Simulation summary

## eta-MgZn2 (P6_3/mmc)
DFT-r2SCAN results
formation energy: -0.17 eV per atom
measured: formation enthalpy -32.7 kJ/mol, or -0.113 eV/atom (MgZn2 type (C14), 298 K)

## LiZr2N3 (P-3m1)
DFT-r2SCAN results
formation energy: -1.66 eV per atom

## Y2Be3Si5 (P-3m1)
DFT-r2SCAN results
formation energy: -0.25 eV per atom

## GeSiSe4 (I-4)
r2SCAN+rVV10 results
formation energy: -0.40 eV per atom

## Cd5Zn(SH)S5Cl (Cmc2_1)
HSE06+D3 results
formation energy: -0.76 eV per atom

## Fe2BeB2 (P4/mbm)
DFT-r2SCAN results
formation energy: -0.30 eV per atom

## LaTh2Sc (P4/mmm)
DFT-r2SCAN results
formation energy: 0.09 eV per atom

## ordered GeSe1.5S0.5 (I2_12_12_1)
r2SCAN+rVV10 results
formation energy: -0.30 eV per atom

## PbTi2O6 (C2/m)
DFT-HSE06 results
formation energy: -2.36 eV per atom

## Rb2CuTaSe4 (Fddd)
r2SCAN+rVV10 results
formation energy: -1.11 eV per atom

## Sr11CaGdBi11Cu12S36 (Pm)
DFT-r2SCAN results
formation energy: -1.13 eV per atom

## Sc2S3 (Pnma)
DFT-r2SCAN results
formation energy: -2.08 eV per atom
measured: Sc2S3 (Fddd): formation enthalpy -1171.5 kJ/mol, or -2.4284 eV/atom (298 K)

## NH4Cd2ClF4 (Pnma)
DFT-r2SCAN results
formation energy: -1.57 eV per atom

## Li8Ti12B32F (R-3m)
DFT-r2SCAN results
formation energy: -0.93 eV per atom

## InAs3O9 (P21/c)
DFT-r2SCAN results
formation energy: -1.36 eV per atom

## HfTa2Ge (P42/n)
r2SCAN+rVV10 results
formation energy: -0.42 eV per atom

## Ni2ZnGe3 (R3m)
DFT-r2SCAN results
formation energy: -0.16 eV per atom

## Cs3TeSe (P-6)
r2SCAN+rVV10 results
formation energy: -1.24 eV per atom

## Y3CuSiSe7 (P6_3)
DFT-HSE06 results
formation energy: -1.52 eV per atom

## MgTiOsIr (F-43m)
DFT-r2SCAN results
formation energy: -0.50 eV per atom

## Mg3HfSn4I18 (C2)
DFT-HSE06 results
formation energy: -0.85 eV per atom

## Zr3Co4Si4 (Immm)
DFT-r2SCAN results
formation energy: -0.70 eV per atom

## Ac2O3 (R-3c)
DFT-HSE06 results
formation energy: -3.36 eV per atom

## LiAgCuMg4In2AlS10 (C2)
DFT-r2SCAN results
formation energy: -1.19 eV per atom

## NaInS2 (R-3m)
r2SCAN+rVV10 results
formation energy: -1.12 eV per atom

## YRu2Ge2 (I4/mmm)
DFT-r2SCAN results
formation energy: -0.70 eV per atom

## Rb2Pt3SnTe6 (R-3m)
vdW-DF-cx results
formation energy: -0.47 eV per atom

## Sc5Hf2Ta3Os10 (Immm)
DFT-r2SCAN results
formation energy: -0.63 eV per atom

## CdIn3Ge3SbO14 (R-3m)
HSEsol results
formation energy: -1.67 eV per atom

## Ag2WTe4 (I-42m)
r2SCAN+rVV10 results
formation energy: 0.03 eV per atom

## Sr4AuAsS2 (I4/mmm)
DFT-r2SCAN results
formation energy: -1.72 eV per atom

## Li3MgMnAl3O8 (R-3m)
r2SCAN+U results
formation energy: -2.86 eV per atom